First-principles data

Formula  Symmetry  Theory  D(E) averaged from about 0.4 eV below to about 0.4 eV above E$_{F}$ [states/eV per atom]
Sc2Pd3Al  P-3m1  PBEsol  0.562